{"compound": "oxygen vacancy with incorporated hydrogen near the interface between amorphous ZrO2 and the amorphous SiO2 beneath it", "system": "z = 0.3 Å into amorphous ZrO2, with z = 0 at interface 1", "method": "HSE06", "remark": "one site in one model; shallow levels aren't counted; the passivant doesn't stay bonded at the defect; includes a wider rearrangement of the stack; its depth differs with its charge", "lowest-formation-energy charge state with the Fermi level at the valence band edge of amorphous ZrO2 [e]": 3, "equilibrium defect charge in the n-type limit, EF = EC of amorphous ZrO2 [e]": -1}